Simulation summary

With r²SCAN, we obtain for defect complex of an oxygen vacancy and an added nitrogen atom near the a-SiO₂/a-InGaZnO₄ heterointerface (6.4 angstroms inside the InGaZnO₄ (amorphous) from interface 1) (remark: one site in one model; a nearby site is lower; a lower state of another sort isn't counted; a lower structure may be missing; the defect moves or rebonds away from this site; includes a wider rearrangement of the stack; an unsure charge correction; not checked against measurements) a detachment energy of nitrogen as a free atom when the Fermi level lies at the valence band edge of amorphous InGaZnO₄ of 6.94 eV.